[PBEsol] Sc-Zr compound ScZr (P-6m2): net moment = 0.0 μB/atom
[PBEsol] vanadium chromium carbide VCrC2 (P4/mmm): net moment = 0.0 μB/atom
[r2SCAN+rVV10] silver bismuth selenide Ag3BiSe4 (Cm): net moment = 0.0 μB/atom
[r2SCAN+rVV10] iron germanide Fe6Ge5 (C2/m): net moment = 1.1 μB/atom
[r2SCAN+rVV10] Ca3SnSe4 (P4/mmm): net moment = 0.0 μB/atom
[r2SCAN] iron gallium germanide FeGaGe (I4mm): net moment = 0.0 μB/atom
[r2SCAN] Ca16RuSi7O32 (Cm): net moment = 0.0 μB/atom
[r2SCAN+rVV10] Ti-Co-Bi compound TiCoBi (F-43m): net moment = 0.0 μB/atom